First-principles data

- amorphous SiO$_{2}$ film surface with an areal OH density of 4.1/nm², MoO2Br2 adsorbed, lateral cell area 1.45 nm², under 10 Pa of gas: transition-state theory on rev-vdW-DF2//r2SCAN+rVV10 (remark: not checked against measurements; one patch of a glass that a learned potential made; the slab has a lower form) log10 θ$_{eq}$ of the intact molecule at 250 °C, neglecting reactions -6.8
- amorphous Al2O3 with 7.2 OH per nm², carrying the product of Mo(C6H6)2 → Mo(C6H6)* + C6H6, H2 adsorbed, 1.11 nm² cell, gas at 10 Pa: transition-state theory on r2SCAN+rVV10 (remark: not checked against measurements; one patch of a glass that a learned potential made; the precursor's own reaction is doubtful; the slab has a lower form) log10 θ$_{eq}$ of the intact molecule at 250 °C, neglecting reactions -7.4